Simulation summary

crystal  space group  system  functional  result
PtNiGe2  Pmn21, no. 31  -  r²SCAN  a-axis lattice constant 3.619 Å; b lattice parameter 5.512 Å; c-axis length 6.010 Å; density 11.05 g/cm3; mean nearest-neighbor separation 2.424 Å; min. Ge–1NN distance 2.410 Å
ordered Si1.5Ge1.5N4  Pm, no. 6  -2.25% biaxial strain parallel to (001)  GGA-PBEsol  a-axis lattice constant 7.639 Å; b lattice parameter 2.927 Å; c-axis length 7.902 Å; density 4.437 g/cm3; mean nearest-neighbor separation 1.750 Å; min. N–1NN distance 1.713 Å